| crystal | space group | method | result |
|---|---|---|---|
| MgHfZn | P4/nmm | PBEsol | electronic DOS in a window of about ±0.2 eV centered on the Fermi energy 0.598 states/eV per atom |
| monoclinic ZrV₂Te₄ | Cm | MACE-MPA-0 (machine-learned potential) | lowest zone-centre optic mode frequency (negative when imaginary) 63.08 cm⁻¹ |